Calculated properties

Compound  System  Method  Remark  Result
(0001)-oriented β-Si3N4 covered by NH2 and NH species at respective areal densities of 6.0 and 6.0 per nm²  etch step (*N)2(*NH)SiF + HCl(g) + NH3(g) → (*N)2SiClF···*NH2 + NH3(g) (HCl adding across the Si-N back bond (to *NH), with NH3 as the proton's relay), 1.50 nm² surface cell  transition-state theory on HSE06-D3(BJ)//r²SCAN+rVV10  r2SCAN+rVV10 missed its lab check on barriers; a higher saddle may lie on the way; a proton is already shared or passed in the adsorbed state; the saddle covers only a later part of the step  common logarithm of the rate coefficient in s⁻¹ for crossing the barrier from the adsorbed state at 25 °C -36.2; common logarithm of the rate coefficient in s⁻¹ for crossing the barrier from the adsorbed state at 250 °C -15.2; common logarithm of the rate coefficient in s⁻¹ for crossing the barrier from the adsorbed state at 600 °C -4.1
a-SiO2 with 4.1 OH/nm²  reaction O-H* + O-VCl3* → (O)2VCl2* + HCl (later ligand exchange; following O-H* + VCl4 → O-VCl3* + HCl; the grafted V is bonded to one O and one OH of the surface), 1.45 nm² surface cell  transition-state theory on RPBE//r²SCAN+rVV10  r2SCAN+rVV10 missed its lab check on barriers; one patch of a glass that a learned potential made  log10[k(100 °C)/s⁻¹] 3.4; log10[k(200 °C)/s⁻¹] 5.4; log10[k(300 °C)/s⁻¹] 6.6; log10[k(400 °C)/s⁻¹] 7.5